Computed values

## shorted metal-ferroelectric-metal structure of Pca2_1 Hf₀.₅Zr₀.₅O₂(001) with Ag(111) as top and bottom electrodes, 8 cation planes thick, ordered alloy, fcc Ag strained to fit the film, abrupt single-domain model, polarization counted from cubic fluorite, polarized from bottom to top, with one O moved from the film's outermost layer into the electrode at the bottom interface, one per 79 Å², neutral cell
r2SCAN+rVV10 results
remark: not checked against measurements
defect-induced change in total Bader electron population of the bottom electrode's host atoms: 0.03
defect-induced change in total Bader electron population of the top electrode's host atoms: 0.01
Bader atomic charge of the relocated O: -1.03 e
penetration of the moved O beyond the electrode's first metal layer: 0.97 angstrom

## shorted metal-ferroelectric-metal structure of Pca2_1 HfO₂(001) with Pt(110) as top and bottom electrodes, 8 cation planes thick, fcc Pt strained to fit the film, abrupt single-domain model, polarization counted from cubic fluorite, polarized from bottom to top, with one O moved from the film's outermost layer into the electrode at the bottom interface, one per 79 Å², neutral cell
r2SCAN+rVV10 results
remark: not checked against measurements; the electrode is strained by up to 6.2%; an electrode reconstructed; the defect may be spread over several sites
defect-induced change in total Bader electron population of the bottom electrode's host atoms: 0.09
defect-induced change in total Bader electron population of the top electrode's host atoms: -0.08
Bader atomic charge of the relocated O: -0.80 e
penetration of the moved O beyond the electrode's first metal layer: 1.30 angstrom